Calculated properties

Task: estimate the HSE06 result for Mg_Si in 4H-CSi (lowest-energy structure taken separately for each charge) (remark: not checked against measurements).
Answer: ΔE_form at ε_vol = -1.5% (hydrostatic), q = -2, E_F at VBM 176 meV, ΔE_form at ε_vol = +1.5% (hydrostatic), q = -2, E_F at VBM -176 meV, strain-induced shift in formation energy under -2% in-plane biaxial strain on (001), q = -2, E_F = E_VBM 283 meV, strain-induced shift in formation energy under +2% in-plane biaxial strain on (001), q = -2, E_F = E_VBM -652 meV, strain-induced shift in formation energy for the lowest-energy defect orientation, uniaxial stress along [100], -1% strain, q = -2, E_F = E_VBM -48 meV and strain-induced shift in formation energy for the lowest-energy defect orientation, uniaxial stress along [100], +1% strain, q = -2, E_F = E_VBM -166 meV